triclinic MgPdC (space group P1)
functional: r2SCAN
density: 5.87 g/cm³
energy above competing phases: 56 meV/atom
cohesive energy: 4.90 eV/atom
states at Fermi level: 0.26 per eV per atom

monoclinic GaP$_{3}$N$_{6}$ (space group P2$_{1}$)
functional: r2SCAN+rVV10
density: 3.79 g/cm³
cohesive energy: 4.77 eV/atom

orthorhombic ZnZrN (space group Pbcm)
functional: r2SCAN
density: 7.38 g/cm³
energy above competing phases: 48 meV/atom
cohesive energy: 5.24 eV/atom
states at Fermi level: 0.27 per eV per atom

Y2Cr2S5 (space group Pnma)
functional: r2SCAN+rVV10
density: 4.15 g/cm³
energy above competing phases: 49 meV/atom
cohesive energy: 5.21 eV/atom
states at Fermi level: 0.16 per eV per atom

monoclinic In$_{5}$BiSe (space group P2$_{1}$/m)
functional: r2SCAN+rVV10
density: 7.23 g/cm³
energy above competing phases: 49 meV/atom
cohesive energy: 2.79 eV/atom
states at Fermi level: 0.32 per eV per atom

orthorhombic Ni$_{2}$ZnAs$_{2}$ (space group Pnnm)
functional: r2SCAN+rVV10
density: 7.65 g/cm³
energy above competing phases: 68 meV/atom
cohesive energy: 3.74 eV/atom
states at Fermi level: 0.46 per eV per atom

triclinic Sr$_{2}$TiSiO$_{6}$ (space group P$\bar{1}$)
functional: r2SCAN
density: 4.01 g/cm³
energy above competing phases: 84 meV/atom
cohesive energy: 6.28 eV/atom

Mg3VCoNi (space group F-43m)
functional: r2SCAN
density: 4.31 g/cm³
energy above competing phases: 34 meV/atom
cohesive energy: 3.28 eV/atom
states at Fermi level: 0.42 per eV per atom

rhombohedral ThCo$_{3}$ (space group R$\bar{3}$m)
functional: r2SCAN
density: 11.17 g/cm³
energy above competing phases: 52 meV/atom
cohesive energy: 5.08 eV/atom
states at Fermi level: 0.70 per eV per atom

tetragonal BaC2 (space group I4/mmm)
functional: r2SCAN+rVV10
density: 3.92 g/cm³
energy above competing phases: 66 meV/atom
cohesive energy: 5.96 eV/atom
experimental value: density 3.895 g/cm³ (tetragonal, X-ray)

monoclinic Ba$_{5}$GeN$_{2}$ (space group P2$_{1}$/m)
functional: r2SCAN
density: 4.60 g/cm³
energy above competing phases: 45 meV/atom
cohesive energy: 3.55 eV/atom
states at Fermi level: 0.22 per eV per atom

monoclinic PdGeO$_{3}$ (space group C2/c), no spin
functional: r2SCAN
density: 7.27 g/cm³
cohesive energy: 4.48 eV/atom
states at Fermi level: 0.121 per eV per atom

Hf3Ti2Co2Pd13 (space group P4/mmm)
functional: r2SCAN
density: 11.79 g/cm³
energy above competing phases: 50 meV/atom
cohesive energy: 5.24 eV/atom
states at Fermi level: 0.20 per eV per atom

triclinic CuSn$_{2}$O$_{3}$ (space group P$\bar{1}$)
functional: r2SCAN+rVV10
density: 6.26 g/cm³
energy above competing phases: 293 meV/atom
cohesive energy: 4.44 eV/atom

Ag3ScO3 (space group R-3c)
functional: r2SCAN
density: 6.56 g/cm³
energy above competing phases: 61 meV/atom
cohesive energy: 4.45 eV/atom

monoclinic Na$_{2}$HfSiO$_{5}$ (space group P2$_{1}$/c), no spin
functional: r2SCAN
density: 4.95 g/cm³
cohesive energy: 6.03 eV/atom

triclinic GaAl$_{2}$MoTe$_{6}$ (space group P1)
functional: r2SCAN+rVV10
density: 5.22 g/cm³
energy above competing phases: 46 meV/atom
cohesive energy: 3.55 eV/atom

Ca5MgFe4(CO2)2(CO3)12 (space group P1)
functional: r2SCAN+U
density: 2.79 g/cm³
energy above competing phases: 13 meV/atom

In2Sb2S (space group R-3m)
functional: rev-vdW-DF2
density: 4.57 g/cm³
energy above competing phases: 273 meV/atom
states at Fermi level: 0.11 per eV per atom

tetragonal MnFe$_{2}$CoBe$_{8}$ (space group P$\bar{4}$m2)
functional: r2SCAN
density: 4.72 g/cm³
energy above competing phases: 44 meV/atom
cohesive energy: 4.20 eV/atom
states at Fermi level: 0.36 per eV per atom

tetragonal Ni$_{3}$Ga$_{2}$Sb$_{4}$ (space group P4/mmm)
functional: r2SCAN+rVV10
density: 7.75 g/cm³
energy above competing phases: 229 meV/atom
cohesive energy: 3.60 eV/atom
states at Fermi level: 0.48 per eV per atom

orthorhombic SrSb$_{2}$Te$_{4}$ (space group Pnma)
functional: r2SCAN
density: 5.73 g/cm³
energy above competing phases: 55 meV/atom
cohesive energy: 2.90 eV/atom

triclinic Ir$_{2}$WTe$_{6}$ (space group P$\bar{1}$)
functional: r2SCAN+rVV10
density: 9.82 g/cm³
energy above competing phases: 66 meV/atom
cohesive energy: 4.49 eV/atom
states at Fermi level: 0.41 per eV per atom

rhombohedral Ta$_{2}$VBi (space group R$\bar{3}$m)
functional: r2SCAN+rVV10
density: 12.52 g/cm³
energy above competing phases: 130 meV/atom
cohesive energy: 5.96 eV/atom
states at Fermi level: 0.81 per eV per atom